## amorphous MoO3 with 4.1 OH per nm² (a model of molybdenum's native oxide), carrying the product of Mo(CO)6 → Mo(CO)5* + CO, H2 adsorbed, surface cell area 1.46 nm², p = 10 Pa
transition-state theory on optB88-vdW//r2SCAN+rVV10 results
remark: not checked against measurements; one patch of a glass that a learned potential made; the precursor's own reaction is doubtful
log10(equilibrium coverage) of the molecularly adsorbed species at 250 °C, as a fraction of sites and with reactions neglected: -7.6

## Cl at the coincidence boundary between Mo (110) and Ru (0001), 1 solute per 1.05 nm², 15:16 surface unit cell match, twist angle 24.7°, Ru strain 3% and 0.9%
RPBE results
remark: the same calculation in r2SCAN missed its lab check; an idealized interface, with no sites tried inside the Ru
Rice-Wang ΔW_sep per solute, solute retained on the cleaved Ru surface (< 0 embrittling): -4.33 eV

## amorphous In-Ga-Zn oxide (In:Ga:Zn = 1:3:6), O atom (neighbours Ga at 1.85 Å (which has 4 O), Zn at 2.07 Å (5 O), In at 2.26 Å (5 O), Zn at 2.41 Å (4 O); 2.43 Å from the defect) at an O vacancy (charge +1; the missing O was bonded to 1 Ga and 2 Zn; nearest metals Zn at 1.6 Å, Ga at 1.8 Å, Zn at 2.4 Å, Zn at 2.6 Å and Ga at 2.8 Å)
DFT-r2SCAN results
remark: a learned potential made the glass; this form is never the stable one in HSE06
spin-up minus spin-down s-electron count in the atomic PAW sphere: 0.006 electrons
p-orbital spin population in the atom's PAW sphere: 0.079 electrons

## gas-phase dissociative electron attachment e⁻ + SiMeCl → SiMe + Cl⁻
CCSD(T)//ωB97X-D3(BJ) results
remark: not checked against measurements
reaction threshold energy from thermochemistry at 0 K: 0.98 eV

## 2×1-reconstructed Si(001), otherwise H-terminated, reaction Cl* + H* → HCl(g) (recombinative desorption) at facing atoms of two dimer rows (Si-Cl and Si-H), surface supercell of 2.36 nm²
rev-vdW-DF2//r2SCAN+rVV10 results
remark: not checked against measurements
reaction energy including product desorption: 3.15 eV

## α-Al2O3 [R-3c], interstitial O (O_i), charge -1, spin 1/2, about C2 symmetry, nucleus: Al with 6 O at 1.82 to 2.02 Å, 3.95 Å from the atom with the most spin, mean of 2 alike
PBEsol on HSE06 geometries results
remark: this charge is never the stable one
e²qQ/h of ²⁷Al: -8.48 MHz
atomic spin population (Voronoi partitioning): 0.004 electrons

## a-InGaZnO4 at a low density of 5.24 g/cm³, Ga atom (bonded to 4 O; 3.03 Å from the defect) at interstitial H (charge -1; as a hydroxyl; nearest metals Zn at 2.6 Å, In at 2.7 Å, In at 2.7 Å, Ga at 3.0 Å and Ga at 3.3 Å)
HSE06 on r2SCAN geometries results
remark: such values missed their lab check; a learned potential made the glass; metals trap two of the electrons, and in HSE06 such forms are almost never as stable as charge +1; includes a lasting rearrangement of the glass
⁷¹Ga quadrupolar coupling constant C_Q: 22.3 MHz

## wurtzite InN, H at the N position (H_N), +2 charge state, 1 × 10²⁰ defects per cm³, excluding scattering by free carriers, isotropic average
HSE06 (partly with r2SCAN force constants) + T-matrix and Boltzmann transport results
remark: the same calculation in r2SCAN missed its lab check on dopants that give free carriers; the defect's scattering is probably a little low; rough, as an atom is too loosely held to be harmonic
lattice thermal conductivity suppression (1 − κL/κL,0) at room temperature: 68 %
increase in inverse thermal conductivity at room temperature: 16 m K/kW